{"formula": "TaRh2Cu", "sg": "Fm-3m", "xc": "SevenNet-l3i5 (machine-learned potential)", "volume [Å³ per atom]": 14.6}
{"formula": "HgZn3S2Se2", "sg": "Pmm2", "xc": "BEEF-vdW", "bulk modulus [GPa]": 55}